Cu2MoO4 (Fddd); the study of doping limits (r2SCAN, against HSE06's band edges); n-type doping limit below the CBM: 1.26 eV; p-type doping limit relative to the valence band maximum: -0.09 eV; doping limit (lesser of n-type and p-type): -0.09 eV
Fe4ZnC2 (Pnma); DFT-r2SCAN (remark: the magnetic order is undecided); magnetic moment per atom: 0.00 Bohr magnetons per atom
Sc6Rh8Pb3 (P3m1); DFT-r2SCAN; shear modulus μ: 63 GPa; Young's modulus: 164 GPa
Hf2Sb (P6_3/mmc); DFT-r2SCAN (remark: the magnetic order is undecided); maximum on-site magnetic moment: 0.07 μB; net magnetization: 0.03 T; magnitude of the spin polarization at the Fermi level: 8 %; magnetic energy difference ΔE = E_other − E_FM (lowest-energy other order): 1 meV per magnetic atom